Computed values

formula; symmetry; measured; method; result
triclinic SrCaB5O9Cl·H2O; P1, #1; -; r2SCAN meta-GGA; "ρ_calc 3.02 g/cc; energy relative to the most stable decomposition products -2 meV atom⁻¹; cohesive energy per atom 6.05 eV per atom"
CaScAs; I4/mmm; -; r2SCAN meta-GGA; "ρ_calc 3.71 g/cc; energy relative to the most stable decomposition products 14 meV atom⁻¹; density of states at the Fermi level 0.47 per eV per atom"
rhombohedral CaN2Ta; R-3m, #166; -; DFT (PBEsol); "ρ_calc 8.77 g/cc; energy relative to the most stable decomposition products -46 meV atom⁻¹; density of states at the Fermi level 0.30 per eV per atom"
orthorhombic IrLa2O6; P212121, #19; -; r2SCAN meta-GGA; "ρ_calc 7.11 g/cc; energy relative to the most stable decomposition products 15 meV atom⁻¹; cohesive energy per atom 6.02 eV per atom"
trigonal Al2F9Mo; P-3m1, #164; -; r²SCAN+U; "ρ_calc 3.32 g/cc; energy relative to the most stable decomposition products 32 meV atom⁻¹"
LaPt2; Cmmm; -; r2SCAN meta-GGA; "ρ_calc 12.77 g/cc; energy relative to the most stable decomposition products 69 meV atom⁻¹; cohesive energy per atom 6.20 eV per atom; density of states at the Fermi level 0.67 per eV per atom"
monoclinic BiO2; C2/c, #15; -; r²SCAN+rVV10; "ρ_calc 9.54 g/cc; energy relative to the most stable decomposition products -13 meV atom⁻¹; cohesive energy per atom 3.92 eV per atom"
cubic ordered CdTe0.25Se0.75; P-43m, #215; -; r²SCAN+rVV10; "ρ_calc 5.66 g/cc; energy relative to the most stable decomposition products 11 meV atom⁻¹; cohesive energy per atom 2.65 eV per atom"
monoclinic Li4Ni3O16Sb2Ti3; Cm, #8; -; r²SCAN+U; "ρ_calc 4.83 g/cc; energy relative to the most stable decomposition products 24 meV atom⁻¹"
monoclinic OSe2Y2; C2/m, #12; -; r2SCAN meta-GGA; "ρ_calc 4.79 g/cc; energy relative to the most stable decomposition products 65 meV atom⁻¹; cohesive energy per atom 5.97 eV per atom"
cubic perovskite O3RbU; -; -; r2SCAN meta-GGA; "ρ_calc 7.59 g/cc; energy relative to the most stable decomposition products -62 meV atom⁻¹; cohesive energy per atom 6.13 eV per atom"
tetragonal Al6CaPt; P4/mmm, #123; -; r2SCAN meta-GGA; "ρ_calc 4.26 g/cc; energy relative to the most stable decomposition products 25 meV atom⁻¹; cohesive energy per atom 4.19 eV per atom; density of states at the Fermi level 0.31 per eV per atom"
orthorhombic AlPS2Se2; P222, #16; -; r2SCAN meta-GGA; "ρ_calc 2.62 g/cc; energy relative to the most stable decomposition products 23 meV atom⁻¹; cohesive energy per atom 3.56 eV per atom"
MnFeAl4; P4/mmm; -; r2SCAN meta-GGA; "ρ_calc 4.54 g/cc; energy relative to the most stable decomposition products 35 meV atom⁻¹; cohesive energy per atom 3.93 eV per atom; density of states at the Fermi level 0.21 per eV per atom"
orthorhombic SiTe; Cmc21, #36; -; r2SCAN meta-GGA; "ρ_calc 4.30 g/cc; energy relative to the most stable decomposition products 75 meV atom⁻¹; cohesive energy per atom 3.50 eV per atom"
BaCrS2; P4/nmm; -; r2SCAN meta-GGA; "ρ_calc 4.32 g/cc; energy relative to the most stable decomposition products 14 meV atom⁻¹; cohesive energy per atom 4.52 eV per atom; density of states at the Fermi level 0.09 per eV per atom"
rhombohedral MgOY2; R-3m, #166; -; r2SCAN meta-GGA; "ρ_calc 4.22 g/cc; energy relative to the most stable decomposition products 180 meV atom⁻¹; cohesive energy per atom 4.69 eV per atom; density of states at the Fermi level 0.41 per eV per atom"
η-Mn3N2; I4/mmm; -; r2SCAN meta-GGA; "ρ_calc 6.05 g/cc; energy relative to the most stable decomposition products -57 meV atom⁻¹; cohesive energy per atom 4.44 eV per atom; density of states at the Fermi level 0.28 per eV per atom"
Sr6Y2Al4O15; P2/c; -; r2SCAN meta-GGA; "ρ_calc 4.51 g/cc; energy relative to the most stable decomposition products -10 meV atom⁻¹; cohesive energy per atom 6.16 eV per atom"
triclinic CrF2MgO8P2V; P-1, #2; -; r²SCAN+U; "ρ_calc 3.39 g/cc; energy relative to the most stable decomposition products 39 meV atom⁻¹"
monoclinic Ca3Ge3Ni; C2/m, #12; -; r2SCAN meta-GGA; "ρ_calc 4.32 g/cc; energy relative to the most stable decomposition products 8 meV atom⁻¹; cohesive energy per atom 3.90 eV per atom; density of states at the Fermi level 0.36 per eV per atom"
YMn2Ge2; I4/mmm; density = 6.63 g/cm³ (ThCr2Si2 type, powder, 293 K, from lattice constants, neutron diffraction); r2SCAN meta-GGA; "ρ_calc 6.30 g/cc; cohesive energy per atom 4.26 eV per atom"
monoclinic Cu2MgS3SeSi; Cm, #8; -; r²SCAN+rVV10; "ρ_calc 3.85 g/cc; energy relative to the most stable decomposition products 19 meV atom⁻¹; cohesive energy per atom 4.13 eV per atom"
orthorhombic Ni5Zn3; Cmmm, #65; -; r2SCAN meta-GGA; "ρ_calc 9.00 g/cc; energy relative to the most stable decomposition products 29 meV atom⁻¹; cohesive energy per atom 3.60 eV per atom; density of states at the Fermi level 0.66 per eV per atom"
tetragonal N5Nb4; I4/m, #87; -; r2SCAN meta-GGA; "ρ_calc 7.24 g/cc; energy relative to the most stable decomposition products 26 meV atom⁻¹; cohesive energy per atom 6.75 eV per atom; density of states at the Fermi level 0.20 per eV per atom"
Sr3SnS4; Pmmm; -; r2SCAN meta-GGA; "ρ_calc 3.92 g/cc; energy relative to the most stable decomposition products 41 meV atom⁻¹; cohesive energy per atom 4.49 eV per atom"
cubic double perovskite CrNbO6Sr2; -; -; r²SCAN+U; "ρ_calc 5.63 g/cc; energy relative to the most stable decomposition products -64 meV atom⁻¹"
chalcopyrite InLiTe2; -; density = 4.87 g/cm³ (tetragonal); r²SCAN+rVV10; "ρ_calc 4.79 g/cc; energy relative to the most stable decomposition products -31 meV atom⁻¹; cohesive energy per atom 3.07 eV per atom"
Li4SrAs2; R-3m; -; r²SCAN+rVV10; "ρ_calc 3.31 g/cc; energy relative to the most stable decomposition products -12 meV atom⁻¹; cohesive energy per atom 3.08 eV per atom"
CsAsCl4; Pbcm; -; r2SCAN meta-GGA; "ρ_calc 2.85 g/cc; energy relative to the most stable decomposition products 36 meV atom⁻¹; cohesive energy per atom 2.80 eV per atom"
tetragonal Fe3Si8Tc; P4/mmm, #123; -; r2SCAN meta-GGA; "ρ_calc 5.19 g/cc; energy relative to the most stable decomposition products 150 meV atom⁻¹; cohesive energy per atom 4.99 eV per atom; density of states at the Fermi level 0.36 per eV per atom"
B20 RhSi; -; density = 8.5 g/cm³ (B20, X-ray density); r2SCAN meta-GGA; "ρ_calc 8.48 g/cc; energy relative to the most stable decomposition products 39 meV atom⁻¹; cohesive energy per atom 5.86 eV per atom; density of states at the Fermi level 0.12 per eV per atom"